Calculated properties

At the PBEsol+D3(BJ) level, In5AlAs2Sb4 [P3m1] shows a theoretical E_g of 0.00 eV. At the rVV10 level, NbWSe3Te [P3m1] shows a density of states N(E) averaged over approximately E_F ± 0.2 eV of 0.624 states/eV per atom, a G_H of 22.80 GPa, a Hill Young's modulus E_H of 58.43 GPa, a c11 of 123.8 GPa, a c12 of 42.39 GPa and a c13 of 13.53 GPa. According to rVV10, tetrafluoroethylene [P21/c] has a lowest zone-centre optic mode frequency (negative when imaginary) of 53.83 cm⁻¹. According to HSE06, Ba2SrIn2P4 [C2/m] has an E_f of -0.92 eV atom⁻¹. According to PBEsol, BaPO3 [Fm-3m] has a theoretical smallest direct gap of 2.027 eV. At the PBEsol level, ZrCo2As2 [I4/mmm] shows a lowest zone-centre optic mode frequency (negative when imaginary) of 122.1 cm⁻¹. According to LDA, Sr2MgPbS4 [P2/m] has a cell volume per atom of 23.8 Å3/atom. According to r2SCAN, Sc2Sn [I4/mmm] has a density of states N(E) averaged over approximately E_F ± 0.2 eV of 1.681 states/eV per atom and an average v_F of 2.247 10⁵ m/s.